First-principles data

[transition-state theory on HSE06-D3(BJ)//r²SCAN+rVV10] a-SiO2 (4.1 OH/nm²), HfCl4 adsorbed on a full inhibitor layer of bis(dimethylamino)dimethylsilane (bound by SiMe2(NMe2)2 + H* → SiC4H12N* + C2H7N; 2.1 per nm²), less one molecule per cell,, 1.45 nm² cell (remark: not checked against measurements; one patch of a glass that a learned potential made; the reference layer relaxed to a lower form; the slab has a lower form; with estimated vibrations): Arrhenius activation energy of molecular desorption (250 °C) = 1.20 eV, log10 of the rate constant of molecular desorption in s⁻¹ (150 °C) = 3.6, log10 of the rate constant of molecular desorption in s⁻¹ (250 °C) = 6.4, log10 of the rate constant of molecular desorption in s⁻¹ (350 °C) = 8.2
[transition-state theory on optB88-vdW//r²SCAN+rVV10] amorphous Si3N4 with 4.3 NH2 and 4.3 NH per 100 Å² of surface, bis(cyclopentadienyl)dihydridomolybdenum adsorbed on a full inhibitor layer of acetylacetone (enol) (bound by Hacac + NH2* → C5H7O2* + NH3; 3.4 per nm²), less one molecule per cell,, 1.16 nm² cell (remark: not checked against measurements; one patch of a glass that a learned potential made; the slab has a lower form; with estimated vibrations): Arrhenius activation energy of molecular desorption (250 °C) = 0.81 eV, log10 of the rate constant of molecular desorption in s⁻¹ (150 °C) = 7.3, log10 of the rate constant of molecular desorption in s⁻¹ (250 °C) = 9.2, log10 of the rate constant of molecular desorption in s⁻¹ (350 °C) = 10.4
[transition-state theory on optB88-vdW//r²SCAN+rVV10] Ru(0001) (clean surface), H2O adsorbed on a full inhibitor layer of benzaldehyde (bound by benzaldehyde → C7H5O* + ½ H2; 2.5 per nm²), 1.57 nm² cell (remark: r2SCAN+rVV10 missed its lab check on layers' densities and losses; includes a rearrangement of the surface): Arrhenius activation energy of molecular desorption (250 °C) = 0.51 eV, log10 of the rate constant of molecular desorption in s⁻¹ (150 °C) = 11.2, log10 of the rate constant of molecular desorption in s⁻¹ (250 °C) = 12.4
[transition-state theory on r²SCAN+rVV10] bare W(110), benzoic acid adsorbed, 1.13 nm² cell: Arrhenius activation energy of molecular desorption (250 °C) = 4.47 eV, log10 of the prefactor of molecular desorption in s⁻¹ (250 °C) = 20.3, log10 of the rate constant of molecular desorption in s⁻¹ (150 °C) = -33.0, log10 of the rate constant of molecular desorption in s⁻¹ (250 °C) = -22.8, log10 of the rate constant of molecular desorption in s⁻¹ (350 °C) = -15.9, log10 of the rate constant of molecular desorption in s⁻¹ (450 °C) = -11.0
[transition-state theory on optB88-vdW//r²SCAN+rVV10] bare TiN(100) slab, bis(ethylcyclopentadienyl)ruthenium adsorbed on a full inhibitor layer of bis(dimethylamino)dimethylsilane (bound by SiMe2(NMe2)2 → SiC4H12N* + C2H6N*; 1.1 per nm²), less one molecule per cell,, 1.78 nm² cell (remark: not checked against measurements; with estimated vibrations): Arrhenius activation energy of molecular desorption (250 °C) = 1.10 eV, log10 of the rate constant of molecular desorption in s⁻¹ (150 °C) = 5.1, log10 of the rate constant of molecular desorption in s⁻¹ (250 °C) = 7.7, log10 of the rate constant of molecular desorption in s⁻¹ (350 °C) = 9.3
[transition-state theory on HSE06-D3(BJ)//r²SCAN+rVV10] amorphous Al2O3 with 7.2 OH per nm², Mo(CO)6 adsorbed on a full inhibitor layer of HCOOH (bound by HCOOH + OH* → CHO2* + H2O; 4.5 per nm²), less one molecule per cell,, 1.11 nm² cell (remark: not checked against measurements; one patch of a glass that a learned potential made; the slab has a lower form; with estimated vibrations): Arrhenius activation energy of molecular desorption (250 °C) = 0.63 eV, log10 of the rate constant of molecular desorption in s⁻¹ (150 °C) = 8.9, log10 of the rate constant of molecular desorption in s⁻¹ (250 °C) = 10.4, log10 of the rate constant of molecular desorption in s⁻¹ (350 °C) = 11.3
[transition-state theory on r²SCAN+rVV10] Mo(110) (clean surface), MoO2Cl2 adsorbed on a full inhibitor layer of trimethoxy(phenyl)silane (bound by SiPh(OMe)3 → SiC9H13O3* + ½ H2; 1.3 per nm²), 1.54 nm² cell (remark: not checked against measurements; with estimated vibrations): Arrhenius activation energy of molecular desorption (400 °C) = 4.73 eV, log10 of the prefactor of molecular desorption in s⁻¹ (400 °C) = 18.2, log10 of the rate constant of molecular desorption in s⁻¹ (250 °C) = -27.5, log10 of the rate constant of molecular desorption in s⁻¹ (400 °C) = -17.3, log10 of the rate constant of molecular desorption in s⁻¹ (550 °C) = -10.8